DFT results

HSE06 on r²SCAN geometries predicts that an O atom (bonded to 2 Ga and 1 Zn; 3.79 Å from the defect) at interstitial H (charge +1; as a hydroxyl; nearest metals Zn at 2.4 Å, Ga at 2.6 Å, Ga at 2.6 Å, In at 3.1 Å and Zn at 3.2 Å) in low-density a-InGaZnO₄ model with ρ = 5.53 g·cm⁻³ (remark: such values missed their lab check; a learned potential made the glass) has a C_Q (e²qQ/h) of ¹⁷O of -4.50 MHz.